DFT results

tetragonal NbNi2Al3 (P4/mmm, tetragonal), neutral vacant niobium site, 24-atom cell, from the pure elements; PBEsol; E_form: 1.96 eV
orthorhombic Zr3Co4Ge2Si2 (Immm, orthorhombic), neutral vacant silicon site, 33-atom cell, from the pure elements; MS-B86bl (remark: doubtful: it includes the strain energy of another functional's geometry); E_form: 4.12 eV
Sc2IrBiO8 (Cmmm), neutral Ir-on-Sc antisite, 24-atom cell, from the pure elements; TM (remark: not the ground state; doubtful: it includes the strain energy of another functional's geometry); E_form: 7.19 eV
tetragonal Sr3Ca4 (I4/mmm, tetragonal), neutral vacant calcium site (next to 8 Ca and 6 Sr), 35-atom cell, Ca-rich; r2SCAN; E_form: 0.81 eV
YAlSi2 (P-3m1), neutral Si vacancy (4-fold site), 32-atom cell, from the pure elements; PET-MAD-S 1.6 (machine-learned potential); E_form: 1.34 eV
trigonal CsKSeF6 (P312, trigonal), neutral interstitial lithium atom, 27-atom cell, from the pure elements; LDA (remark: doubtful: it includes the strain energy of another functional's geometry); E_form: 0.70 eV
trigonal Mg3Y3PdGa2 (P31m, trigonal), neutral palladium-on-gallium antisite, 27-atom cell, from the pure elements; HSE06 (remark: doubtful: it includes the strain energy of another functional's geometry); E_form: -0.21 eV
cubic V6PtGa (Pm-3, cubic), neutral vacant vanadium site, 32-atom cell, from the pure elements; r2SCAN; E_form: 2.51 eV